ferroelectric orthorhombic HfO2, complex of interstitial H and Ti replacing Hf (H_i–Ti_Hf), charge +2, spin 1/2, about C1 symmetry, nucleus: O with 1 Ti at 2.07 Å, 2 Hf at 2.16 to 2.31 Å and 1 O at 2.23 Å, with the most spin by PBEsol on HSE06 geometries (remark: the electron may be partly the host's own) → isotropic hyperfine interaction with the oxygen-17 nucleus -37.3 MHz, ¹⁷O dipolar hyperfine coupling T (A∥ = a_iso + 2T) -68.9 MHz, nuclear quadrupole coupling constant of ¹⁷O -5.58 MHz, ∫(ρ↑ − ρ↓) dV over the atom's Voronoi cell 0.449 electrons